Q: What does DFT-PBEsol give for the band of the Si-O stretch of OH bonded to Si (mixed with the motion of the slab's own bonds; the lower in wavenumber of 2 such; one mode per cell) at the reacting site before the step O-HfCl3* + N2H4 → O-HfCl2(NHNH2)* + HCl (earlier: HfCl4 binds at O-H and loses Cl as HCl) on α-cristobalite SiO2(101) with a single-silanol density of 4.9 nm⁻² (lateral cell size 1.6 nm²)?
A: The mean length of the stretching bonds is 1.643 Å.

Q: What does rev-vdW-DF2 give for the band of the symmetric Si-C stretch of CH3 bonded to Si (one mode per cell) at the reacting site after the step O-H* + SiMe3(NMe2) → O-SiMe3* + HNMe2 on amorphous HfO2 surface model (OH coverage = 6.7 nm⁻²) (lateral cell size 1.2 nm²) (remark: one small patch, and a learned potential made the glass; the product may have lower forms)?
A: The mean length of the stretching bonds is 1.886 Å.

Q: What does rev-vdW-DF2 give for the band of the antisymmetric Si-C stretch of CH3 bonded to Si (mixed with the rock of CH3 bonded to Si; 2 modes per cell) at the reacting site after the step SiMe3(NMe2) → SiMe3* + NMe2* on clean (111) surface of rhodium (lateral cell size 1.0 nm²) (remark: the product may have lower forms)?
A: The mean length of the stretching bonds is 1.903 Å.

Q: What does r2SCAN+rVV10 give for the band of the symmetric Mo-O stretch of OH bonded to three Mo (one mode per cell) at the reacting site before the step OH* → O* + H* (earlier: OH is adsorbed alone) on clean (110) surface of molybdenum (lateral cell size 1.1 nm²)?
A: The mean length of the stretching bonds is 2.177 Å and the Cartesian force constant between the bond's two atoms (along the bond) is 6.2 eV/Å².